Simulation summary

orthorhombic Zn5PtPd6 (No. 71) was studied in DFT-r2SCAN, where its optical absorption per unit volume of a small spherical particle in water between 400 and 700 nm equals 19 μm²/μm³ and its optical absorption per unit volume of a small spherical particle in water between 700 and 1350 nm equals 4.7 μm²/μm³.
Within DFT-r2SCAN, monoclinic Al2Ag5 (No. 12) is found to have a N_4d(E_F) of Ag in states/(eV·Ag atom) of 0.050 and a N_3p(E_F) of Al in states/(eV·Al atom) of 0.43.
orthorhombic YSr3Te4 (No. 65) was studied in r²SCAN+rVV10, where its lightness (L*) equals 46, its CIELAB a* (+ red, − green) equals 0.00, its b* (CIELAB color) equals -12 and its CIELAB chroma equals 12.
Within DFT-HSE06, rhombohedral SrHTe (No. 160) is found to have a computed direct band gap of 3.53 eV, a computed E_gap with SO coupling of 2.80 eV and a computed lowest direct energy gap with spin–orbit effects of 3.32 eV.
Within r²SCAN+U, rhombohedral WVF6 (No. 148) is found to have an elastic constant C11 of 45.5 GPa, an elastic constant C12 of 0.3 GPa, an elastic constant C13 of 26.7 GPa, an elastic constant C33 of 77.6 GPa, an elastic constant C44 of 39.6 GPa and an elastic constant C14 of -20.5 GPa.
tetragonal NbScGe (No. 139) was studied in DFT-r2SCAN, where its bulk elastic modulus equals 119 GPa.
monoclinic SnAs4S7 (No. 11) was studied in r²SCAN+rVV10, where its energy separation between the two highest valence bands equals 0.69 eV.
orthorhombic Ag3PdBa2 (No. 69) was studied in DFT-r2SCAN, where its volume equals 28.7 Å³/atom.